Ba2Mg14Pt8Cu21 (P-3m1) | DFT (r2SCAN) | formation energy per atom -0.38 eV/atom